DFT-r2SCAN run on ordered Sc0.25Al0.75N in Cm, No. 8, neutral missing N atom (VN), lattice site 2a (0.56 0 0.25), μ_N at the N-rich limit finished: formation energy E_f = 4.50 eV
r²SCAN with HSE06 band edges run on Ba2BN2F in Pnma, No. 62, F on the N site (FN), 4c site at fractional coordinates (0.31, 0.25, 0.74), growth optimized for forming this defect finished: midgap formation energy = 1.55 eV